First-principles data

CsRbLiSb (P21/m) / mBEEF / me*: 0.24 m0
ZrWCoSi₂ (I4̄m2), -1.5% biaxial strain parallel to (001) / GGA-PBEsol / ε⊥ (normal to the (001) plane): 1.512 %
Ti₄MoGeSi₂ (Cmcm) / r2SCAN meta-GGA / D(E) averaged from about 0.4 eV below to about 0.4 eV above EF: 0.649 states/eV per atom / E − E(Imm2 ordering): -54.48 meV atom⁻¹
CuAg₂In₂ (P3̄m1) / r2SCAN meta-GGA / atomic volume: 20 A^3/atom
Zr₂S₃Se (Fmm2), P = 12 GPa / DFT-LDA / D(E) averaged from about 0.2 eV below to about 0.2 eV above EF: 0.431 states/eV per atom
SrCaZrVO₆ (F4̄3m) / GGA-PBEsol / net magnetic moment μ: 0.1 Bohr magnetons per atom
rhombohedral S (R3̄), P = 1 GPa / DFT-LDA / directional harmonic mean hole mass ⟨1/mh*⟩⁻¹: 1.177 m0
C₂₀H₂₀F₆O₄PS₁₂ (P1̄), P = 1 GPa / OFR2 / D(E) averaged from about 0.4 eV below to about 0.4 eV above EF: 0.066 states/eV per atom